DFT results

Within HSE06@PBE, Ba2ZrPbO6 in Fm-3m is found to have a computed width of the largest electronic gap close to E_F of 4.047 eV and a computed energy gap between occupied and unoccupied states of 4.047 eV.
Within vdW-DF-cx, a neutral platinum-on-selenium antisite defect (Pt_Se) in SnPtS2Se2 in P2/m (24-atom cell, from the pure elements) (remark: doubtful: it includes the strain energy of another functional's geometry) is found to have a formation energy E_f of 1.55 eV.
Ge3Sn2SiN8 in C2 was studied in PET-MAD-S 1.6 (machine-learned potential), where its longitudinal sound velocity v_l (polycrystalline) equals 7.219 km s⁻¹, its aggregate shear-wave velocity V_S equals 3.912 km s⁻¹ and its elastic-constant Debye temperature T_D equals 565.8 K.
PdNiGe2(010) surface in Pmc21 (17.8 Å film) was studied in LDA, where its density of states N(E) averaged over approximately E_F ± 0.2 eV equals 0.399 states/eV per atom.